{"compound": "Zn8CuPd4", "space_group": "Pmm2", "method": "r2SCAN", "bare intraband plasma frequency ħω_p [eV]": 6.07, "smallest principal Drude plasma energy ħω_p [eV]": 5.36, "lowest plasmon excitation energy [eV]": 12.48, "plasmonic figure of merit −ε′/ε″ at 633 nm": 1.1, "αs (opaque sample) [%]": 29, "daylight transmission at 10 nm thickness [%]": 34}
{"compound": "AlGa2V6", "space_group": "P-1", "method": "r2SCAN", "bare intraband plasma frequency ħω_p [eV]": 2.97, "smallest principal Drude plasma energy ħω_p [eV]": 2.49, "lowest plasmon excitation energy [eV]": 18.94, "αs (opaque sample) [%]": 41, "daylight transmission at 10 nm thickness [%]": 19, "width of the hyperbolic frequency range [eV]": 0.00}
{"compound": "Al2Zn3Pd4", "space_group": "C2/m", "method": "r2SCAN", "bare intraband plasma frequency ħω_p [eV]": 6.73, "smallest principal Drude plasma energy ħω_p [eV]": 5.49, "lowest plasmon excitation energy [eV]": 16.22, "plasmonic figure of merit −ε′/ε″ at 633 nm": 1.0, "αs (opaque sample) [%]": 31, "daylight transmission at 10 nm thickness [%]": 45}
{"compound": "GaZnCuTa", "space_group": "Pmmm", "method": "r2SCAN", "bare intraband plasma frequency ħω_p [eV]": 4.71, "smallest principal Drude plasma energy ħω_p [eV]": 4.16, "lowest plasmon excitation energy [eV]": 16.40, "αs (opaque sample) [%]": 51, "daylight transmission at 10 nm thickness [%]": 32, "width of the hyperbolic frequency range [eV]": 0.00}
{"compound": "FeSmB4", "space_group": "Pbam", "method": "r2SCAN", "bare intraband plasma frequency ħω_p [eV]": 2.24, "smallest principal Drude plasma energy ħω_p [eV]": 1.95, "lowest plasmon excitation energy [eV]": 18.61, "αs (opaque sample) [%]": 52, "daylight transmission at 10 nm thickness [%]": 31, "width of the hyperbolic frequency range [eV]": 0.00}
{"compound": "Pt2IrLi", "space_group": "Cmmm", "method": "r2SCAN", "bare intraband plasma frequency ħω_p [eV]": 7.44, "smallest principal Drude plasma energy ħω_p [eV]": 6.70, "plasmonic figure of merit −ε′/ε″ at 633 nm": 0.97, "αs (opaque sample) [%]": 23, "daylight transmission at 10 nm thickness [%]": 18, "width of the hyperbolic frequency range [eV]": 0.00}
{"compound": "AgPd2Ca3", "space_group": "P4/mmm", "method": "r2SCAN", "bare intraband plasma frequency ħω_p [eV]": 5.08, "smallest principal Drude plasma energy ħω_p [eV]": 4.86, "lowest plasmon excitation energy [eV]": 10.09, "plasmonic figure of merit −ε′/ε″ at 633 nm": 1.8, "αs (opaque sample) [%]": 29, "daylight transmission at 10 nm thickness [%]": 50}
{"compound": "AlB2-type TaB2", "space_group": "P6/mmm", "method": "r2SCAN", "bare intraband plasma frequency ħω_p [eV]": 9.33, "smallest principal Drude plasma energy ħω_p [eV]": 9.19, "plasmonic figure of merit −ε′/ε″ at 633 nm": 0.86, "αs (opaque sample) [%]": 22, "daylight transmission at 10 nm thickness [%]": 22, "mean ε2 over 800–2500 nm (interband only, no Drude term)": 23}
{"compound": "Mg3PdAg2", "space_group": "P-3m1", "method": "r2SCAN", "bare intraband plasma frequency ħω_p [eV]": 8.00, "smallest principal Drude plasma energy ħω_p [eV]": 7.85, "lowest plasmon excitation energy [eV]": 7.87, "plasmonic figure of merit −ε′/ε″ at 633 nm": 1.7, "αs (opaque sample) [%]": 18, "daylight transmission at 10 nm thickness [%]": 37}
{"compound": "Ru2NbGa", "space_group": "P4/mmm", "method": "r2SCAN", "bare intraband plasma frequency ħω_p [eV]": 3.86, "smallest principal Drude plasma energy ħω_p [eV]": 2.20, "lowest plasmon excitation energy [eV]": 14.03, "αs (opaque sample) [%]": 45, "daylight transmission at 10 nm thickness [%]": 12, "width of the hyperbolic frequency range [eV]": 0.00}
{"compound": "PdTlTe", "space_group": "C2/m", "method": "r2SCAN+rVV10", "bare intraband plasma frequency ħω_p [eV]": 2.74, "smallest principal Drude plasma energy ħω_p [eV]": 1.80, "lowest plasmon excitation energy [eV]": 10.35, "onset of interband transitions [eV]": 0.32, "αs (opaque sample) [%]": 50, "daylight transmission at 10 nm thickness [%]": 23}
{"compound": "PdIrNi4", "space_group": "P4/mmm", "method": "r2SCAN", "bare intraband plasma frequency ħω_p [eV]": 5.95, "smallest principal Drude plasma energy ħω_p [eV]": 4.91, "plasmonic figure of merit −ε′/ε″ at 633 nm": 0.93, "αs (opaque sample) [%]": 25, "daylight transmission at 10 nm thickness [%]": 21, "width of the hyperbolic frequency range [eV]": 0.00}
{"compound": "scandium disilicide (ScSi2)", "space_group": "I41/amd", "method": "r2SCAN", "bare intraband plasma frequency ħω_p [eV]": 4.86, "smallest principal Drude plasma energy ħω_p [eV]": 2.71, "lowest plasmon excitation energy [eV]": 17.32, "αs (opaque sample) [%]": 41, "daylight transmission at 10 nm thickness [%]": 24, "width of the hyperbolic frequency range [eV]": 0.00}
{"compound": "GaZnCa2", "space_group": "Amm2", "method": "r2SCAN", "bare intraband plasma frequency ħω_p [eV]": 3.86, "smallest principal Drude plasma energy ħω_p [eV]": 2.45, "lowest plasmon excitation energy [eV]": 11.04, "plasmonic figure of merit −ε′/ε″ at 633 nm": 0.80, "αs (opaque sample) [%]": 36, "daylight transmission at 10 nm thickness [%]": 42}
{"compound": "NiAs-type cobalt monoantimonide", "space_group": "P63/mmc", "method": "r2SCAN", "bare intraband plasma frequency ħω_p [eV]": 3.97, "lowest plasmon excitation energy [eV]": 18.40, "plasmonic figure of merit −ε′/ε″ at 633 nm": 0.20, "αs (opaque sample) [%]": 45, "daylight transmission at 10 nm thickness [%]": 35, "mean ε2 over 800–2500 nm (interband only, no Drude term)": 41}
{"compound": "CuIr2La2", "space_group": "Immm", "method": "r2SCAN", "bare intraband plasma frequency ħω_p [eV]": 4.05, "smallest principal Drude plasma energy ħω_p [eV]": 3.53, "lowest plasmon excitation energy [eV]": 12.47, "αs (opaque sample) [%]": 47, "daylight transmission at 10 nm thickness [%]": 25, "width of the hyperbolic frequency range [eV]": 0.00}